Calculated properties

crystal, case, theory, remark, result
a-SiO2 (4.1 OH/nm²), "reaction O-H* + O-Y(MeCp)2* → (O)2Y(MeCp)* + MeCpH (later ligand exchange; following O-H* + Y(MeCp)3 → O-Y(MeCp)2* + MeCpH; the grafted Y is bonded to one O and one OH of the surface), slab area 1.45 nm² per cell", transition-state theory on HSE06-D3(BJ)//r2SCAN+rVV10, r2SCAN+rVV10 missed its lab check on barriers; one patch of a glass that a learned potential made; the products lie above the transition state, "log10 of the rate constant of crossing the barrier in s⁻¹ (from the start of the path, 100 °C) 2.7; log10 of the rate constant of crossing the barrier in s⁻¹ (from the start of the path, 200 °C) 4.7; log10 of the rate constant of crossing the barrier in s⁻¹ (from the start of the path, 300 °C) 6.0; log10 of the rate constant of crossing the barrier in s⁻¹ (from the start of the path, 400 °C) 7.0"
β-Si3N4(0001) with 6.0 × 10¹⁴ NH2/cm² and 6.0 × 10¹⁴ NH/cm², "etch step (*N)2(*NH)Ge(NH2) + HCl(g) → (*N)2(*NH)GeCl + NH3(g) (HCl replacing NH2; Ge in place of the reacting Si atom), supercell cross-section 1.50 nm²", transition-state theory on rev-vdW-DF2//r2SCAN+rVV10, r2SCAN+rVV10 missed its lab check on barriers; a higher saddle may lie on the way; a proton is already shared or passed in the adsorbed state; the saddle covers only a later part of the step, "log10 of the rate constant of crossing the barrier in s⁻¹ (from the adsorbed state, 25 °C) -7.1; log10 of the rate constant of crossing the barrier in s⁻¹ (from the adsorbed state, 250 °C) 1.6; log10 of the rate constant of crossing the barrier in s⁻¹ (from the adsorbed state, 600 °C) 6.2"